DFT results

SrAg5 (space group P6/mmm) | HSE06 hybrid DFT (remark: not checked against measurements) | total Fermi surface area, summed over both spins 25.9 Å⁻² | ⟨v_F⟩ 11.6 ×10⁵ m/s | g(E_F), electronic density of states per atom at the Fermi level 0.316 states/(eV atom)
the first transition state in the aqueous cleavage of the Zr-N bond of Zr(OH)3-NHZr(OH)3 (a cluster model of the oxidised surface of a nitride of Zr) by HCl, 3 further explicit waters, etchant at 1 mol/L, its parts already together, a path on which the metal first binds the new group; at this point: Zr-Cl forms | B3LYP-D4/C-PCM | d(Zr–N) for the bond to the leaving group 2.238 Å | magnitude of the unstable-mode frequency 64 1/cm | bond-forming Zr–Cl distance 3.483 Å | angle θ between the incipient bond and the bond to the leaving group (LG) 69 °
decomposition of adsorbed Al(CH3CH(CH2)CH3)Br2 to adsorbed AlBr2 and CH3CH(CH2)CH3 on aluminum-terminated Al3Ti(110) | harmonic transition-state theory on rev-vdW-DF2 (remark: this method missed its lab check on barriers) | lg(k_fwd/s⁻¹) at 200 °C 7.9 | lg(k_fwd/s⁻¹) at 300 °C 8.6 | lg(k_fwd/s⁻¹) at 400 °C 9.2 | log10 of the reverse rate constant in s⁻¹ at 300 °C, per site at unit coverages 10.5 | log10 of the reactive sticking coefficient at 300 °C 0.0
amorphous mixed oxide of indium, gallium and zinc in the atomic proportions 10:1:1, O atom (bonded to 2 In and 1 Zn; 3.22 Å from the defect) at an O vacancy (charge +2; the missing O was bonded to 3 In; nearest metals In at 2.3 Å, In at 2.5 Å, In at 3.0 Å, In at 3.2 Å and In at 3.5 Å) | r2SCAN meta-GGA (remark: such values missed their lab check; a learned potential made the glass) | ¹⁷O quadrupolar coupling constant C_Q 4.42 MHz | electric field gradient asymmetry parameter 0.56